Calculated properties

| crystal | space group | system | method | remark | result |
|---|---|---|---|---|---|
| a-InGaZnO (In:Ga:Zn = 1:4:1) | - | 13 O atoms (those within 4 Å of the defect) at an O vacancy holding one H (charge +1; as H on metal; the missing O was bonded to 1 In and 2 Ga; nearest metals Ga at 1.8 Å, Ga at 1.9 Å, In at 2.4 Å, Ga at 3.2 Å and Ga at 3.5 Å) | DFT (r2SCAN) | not checked against measurements; a learned potential made the glass; without the cell's charged background, about 0.2 eV higher per unit of positive charge | mean initial-state chemical shift in O 1s binding energy with respect to the same sites in the defect-free host 0.13 eV |
| 3C-SiC | F-43m, cubic | Al at the Si position neighboring Al at the Si position, 3C polytype, charge -1, spin 1/2, about C2v symmetry, nucleus: Si with 4 C at 1.83 to 1.89 Å, 1.83 Å from the atom with the most spin, mean of 2 alike | hybrid DFT (HSE06) | the isotropic part lacks core polarization | ²⁹Si Fermi contact term 22.7 MHz; b(²⁹Si) (A∥ = a + 2b) -0.25 MHz |
| Sn impurity in a Σ3 [1-10](112) symmetric tilt boundary of FCC Rh | - | substitutional solute on the Rh site, 1.41 atoms nm⁻² | PBEsol + Landauer transport | the same calculation in r2SCAN missed its lab check on pure metals' clean boundaries; may not be converged | ΔRA relative to the clean boundary 0.037 fΩ m²; RA 0.422 fΩ m²; average reflection probability R 49.2 %; Landauer conductance per unit area 1.166 ×10¹⁵ S/m² |
| F/V_C-graphene (one F atom, single vacancy, free-standing sheet) | - | - | HSE06-D3(BJ) on r2SCAN+rVV10 geometries | r2SCAN+rVV10 missed the one such barrier measured; partly strain, at r2SCAN+rVV10's lattice constant | relative energy of the penetration transition state, pristine-sheet adatom reference -0.35 eV |
| reaction of RhClF₅ with HCl to form RhCl₂F₄ and HF in the gas phase | - | - | PBE0-D3(BJ)//ωB97X-D3(BJ) | the same calculation in ωB97M-V missed its lab check on activation energies | ΔH‡ for the quartet channel at T = 298 K referenced to the isolated reactants -31.2 kJ/mol |
| monoclinic HfO<sub>2</sub> (-111) surface after fluorination (18.3 × 10¹⁴ F atoms/cm²) | - | surface Hf atom (bonded to 4 F and 4 O; 2.2 Å below the adsorbate-free surface's top heavy atom) beside intact adsorbed SiH2(NHtBu)2, adsorbed at an areal density of 0.76/nm² | r2SCAN+rVV10 | the surface is metastable, as it has a lower form; a bond of the surface opens | minimum bond distance r<sub>min</sub>(Hf–F) 1.90 angstrom; largest bonded Hf–F distance 2.23 angstrom; minimum bond distance r<sub>min</sub>(Hf–O) 2.09 angstrom; largest bonded Hf–O distance 2.41 angstrom |
| TiB2 | P6/mmm | F trapped at a vacancy of B, F next to 3 Ti and 4 B | RPBE on rescaled r2SCAN geometries | not checked against measurements | interstitial F–vacancy binding energy without zero-point correction (positive = attractive) 3.36 eV; zero-point-corrected vacancy binding energy E<sub>bind</sub> of interstitial F (ZPE from r2SCAN, positive when binding is favorable) 3.37 eV |
| bare p(2×2) buckled-dimer (100) surface of germanium modified by adding 0.8 HCl per square nanometer | - | recoil ejection of GeCl from the surface, 6.716 eV center-of-mass recoil of GeCl along the outward normal, with its Ge atom 2.04 Å below the highest atom and 3 Ge-Ge bonds to the substrate, cell area 1.28 nm², T = 0 K, one trajectory | r2SCAN molecular dynamics | - | atomic-sphere magnetic moment of the GeCl group at t = 165.79 fs 0.25 μ_B; atomic-sphere magnetic moment of the GeCl group at t = 209.79 fs 0.29 μ_B; atomic-sphere magnetic moment of the GeCl group at t = 260.39 fs 0.38 μ_B |
| amorphous In-Zn mixed oxide with a molar In-to-Zn ratio of 1:2 | - | O atom (bonded to 3 In and 1 Zn; 3.20 Å from the defect) at an O vacancy (charge +2; the missing O was bonded to 1 In and 3 Zn; nearest metals Zn at 1.6 Å, Zn at 2.2 Å, Zn at 2.2 Å, In at 3.2 Å and In at 3.3 Å) | HSE06 on r2SCAN geometries | such values missed their lab check; a learned potential made the glass; includes a lasting rearrangement of the glass | ¹⁷O QCC (C_Q) 3.00 MHz |
| gaseous Co(NH2)(iPr-amd) | - | name: amido(N,N'-diisopropylacetamidinato)cobalt | ωB97M-V//ωB97X-D3(BJ) | a ground state's spin is unsure; not a one-electron transition, so may not be a spectrum's first strong band | energy of the relaxed cation relative to the cation at the neutral geometry -0.16 eV |
| a-InGaZnO (In:Ga:Zn = 2:1:1) | - | O atom (bonded to 3 In; 2.89 Å from the defect) at an O vacancy holding one H (charge -1; as H on metal; the missing O was bonded to 1 In, 1 Ga and 1 Zn; nearest metals Ga at 1.5 Å, In at 1.8 Å, Zn at 2.1 Å, In at 3.6 Å and In at 3.6 Å) | DFT (r2SCAN) | not checked against measurements; a learned potential made the glass; it may ionize in a larger cell; metals trap two of the electrons, and in HSE06 such forms are almost never as stable as charge +1; without the cell's charged background, about 0.2 eV higher per unit of positive charge; with the core hole its sign may differ | initial-state O 1s core-level binding energy shift relative to the O average in the defect-free film -0.94 eV; defect-induced initial-state shift in the O 1s binding energy of the same atom -0.11 eV |
| subsurface sulfur occupying an interstitial position in Sc-terminated ScSi(010) | - | with c < a < b, 1.7 sulfur atoms per square nanometre, lowest-energy site up to 2.15 Å beneath the surface | RPBE on rescaled rev-vdW-DF2 geometries | the same calculation in rev-vdW-DF2 missed its lab check on pure metals; run without spin, though it may be magnetic; metastable, as a structure with a displaced host atom lies over 1 eV lower | S incorporation energy referenced to gaseous H<sub>2</sub>S minus H<sub>2</sub> (negative means exothermic) 2.09 eV; energy difference ΔE with respect to S at the surface adsorption site 3.87 eV |
| gas-phase ion-pair formation e⁻ + PH(NMe2) → PH⁻ + NMe2⁺ (rearranged) + e⁻ | - | - | r2SCAN-D4//ωB97X-D3(BJ) | not checked against measurements | minimum energy thermochemically required for the reaction at 0 K 7.75 eV |
| InGaZnO<sub>4</sub> (indium gallium zinc oxide) | P2/m, monoclinic | Co at the Ga position, Ga and Zn ordered in rows, charge -1, spin 3/2, about Cs symmetry, nucleus: O with 1 Co at 2.02 Å and 3 In at 2.16 to 2.19 Å, 2.02 Å from the atom with the most spin | r2SCAN on HSE06 geometries | in a test radical the isotropic part was over 25% off the all-electron value | isotropic ¹⁷O hyperfine constant A<sub>iso</sub> -16.6 MHz; electron–nuclear dipolar coupling constant T for ¹⁷O (A∥ = A<sub>iso</sub> + 2T) -2.27 MHz |
| reactant complex of the gas-phase ligand exchange Cu(dmap)2 + AlCl3 → Cu(dmap)Cl + Al(dmap)Cl2 | - | doublet; dmap: 1-dimethylamino-2-propoxide | ωB97X-D3(BJ) | - | distance between the Cu and O atoms whose bond is broken in the reaction 2.02 angstrom; MBO(Cu–O) for the bond broken during the reaction 0.83; distance between the Al and Cl atoms whose bond is broken in the reaction 2.17 angstrom; MBO(Al–Cl) for the bond broken during the reaction 0.93; Cu–Cl separation for the bond created by the reaction 2.71 angstrom; MBO of the Cu–Cl bond that forms in the reaction 0.23 |
| fluorinated (0001)-oriented alpha-phase Al<sub>2</sub>O<sub>3</sub>, fluorine areal density 10.2×10¹⁴ cm⁻² | - | ligand transfer F* + AlCl(CH3)2 → CH3* + AlFCl(CH3), which hands CH3 to a top Al atom (originally bonded to 2 O and 2 F; already with 1 CH3 in place of as many F), surface area of 1.37 nm² per cell | ωB97M-V//r2SCAN+rVV10 | not checked against measurements; the starting surface has a lower form | binding energy of the reactant on the surface before reaction (negative if bound) -1.68 eV; final-state energy before desorption, relative to the separated reactants -0.38 eV |
| H/Si(110) (1 ML, one H on each top Si) | - | O atom (bonded to 2 Si of the surface) of reacted N2O (split into N2 (with no bond to the surface) and O (on Si)), adsorbed at an areal density of 0.80/nm² | PBEsol ΔSCF on r2SCAN+rVV10 geometries | other products may be lower | O 1s binding energy (referenced to the vacuum level of the adsorbate-free surface, calibrated to one measured line) 536.00 eV |
| wurtzite GaN | P63mc | F on N's site next to Mg on Ga's site, in its lowest form at each charge | hybrid DFT (HSE06) | not checked against measurements | lowest principal value of the elastic dipole tensor for q = -1, E<sub>F</sub> = E<sub>VBM</sub> (positive = expansive) 1.2 eV; middle principal elastic dipole moment at charge -1, Fermi level at VBM (sign convention: positive expands the crystal) 9.8 eV; largest eigenvalue of the defect force-dipole tensor at charge -1, with the Fermi level at the valence band edge (positive when the defect expands the lattice) 16.3 eV |
| gaseous SbMe2(NEt2) | - | name: (diethylamido)dimethylantimony | ωB97M-V//ωB97X-D3(BJ) | - | N(2p) character of the hole left by vertical ionisation 71 %; C(2p) character of the hole left by vertical ionisation 16 %; H(1s) character of the hole left by vertical ionisation 8 %; RMS radius of the vertically ionized orbital 1.7 angstrom |
| Al2O3 on As-terminated In0.5Ga0.5As(001) | - | Al atom (bonded to 3 O at 1.82 to 1.90 Å and 2 Al at 2.66 to 2.83 Å; 1.2 Å from the defect's centre; 3.7 Å into the amorphous Al2O3 from the interface) at an O vacancy (charge 0; 2.8 Å into the amorphous Al2O3 from the interface) in a stack | HSE06 ΔSCF | atoms' shifts narrowly missed their lab check; one small model of the interface; the alloy is an ordered stand-in; the frozen core made Al's shifts 12% off in test molecules; not converged with the cell's size | E<sub>B</sub> − ⟨E<sub>B</sub>⟩ for Al 2p (average taken inside the amorphous Al<sub>2</sub>O<sub>3</sub> without the defect) -0.52 eV |
| CaF<sub>2</sub> (calcium fluoride) | Fm-3m, cubic | diffusion of interstitial N, path: the lowest for long-range travel, charge +1 | DFT-PBEsol | not checked against measurements | diffusion energy barrier 0.59 eV; migration volume (positive if pressure raises the barrier) -0.4 Å³ |
| dissociation of aqueous [Co(C<sub>2</sub>H<sub>3</sub>N<sub>3</sub>)<sub>2</sub>(H<sub>2</sub>O)<sub>4</sub>]²⁺ into [Co(C<sub>2</sub>H<sub>2</sub>N<sub>3</sub>)(C<sub>2</sub>H<sub>3</sub>N<sub>3</sub>)(H<sub>2</sub>O)<sub>4</sub>]⁺ and H⁺ | - | ligand, in any protonation state: 1,2,4-triazole | r2SCAN-D4/SMD//B3LYP-D4 with 12 explicit outer waters | the same calculation in ωB97M-V/SMD missed its lab check; the method's mean absolute error on like measurements is 2.6 log units | pKa (25 °C) 5.9 |
| breaking of the Si-O bond in a cluster model of SiO<sub>2</sub>, Si(OSiH<sub>3</sub>)(OH)<sub>2</sub>-OSiH<sub>3</sub>, on reaction with H<sub>3</sub>PO<sub>4</sub> in the aqueous phase | - | 1 M etchant, 4 more waters treated explicitly, associative channel | r2SCAN-D4/SMD//B3LYP-D4 | this method missed its lab check; in ωB97M-V/SMD it lies below a neighboring minimum, so is no barrier from that side | relative free energy of the second transition structure (H transfer) at 25 °C, with the sum of the isolated reactants set to zero 60.5 kJ/mol; G<sub>rel</sub> of the 3rd TS (Si-O bond-breaking step, T = 25 °C, zero at isolated reactants) 66.9 kJ/mol |
| a-InGaZnO (In:Ga:Zn = 3:2:1) | - | O atom (bonded to 2 In and 2 Zn; to 2 In, 1 Ga and 2 Zn without the defect; 3.25 Å from the defect) at interstitial H (charge -1; as H on metal; nearest metals Zn at 1.8 Å, In at 1.8 Å, In at 2.7 Å, Zn at 3.3 Å and Zn at 3.3 Å) | LAK on r2SCAN geometries | such values missed their lab check; a learned potential made the glass; usually not the lowest form at this charge | ¹⁷O QCC (C_Q) 1.59 MHz |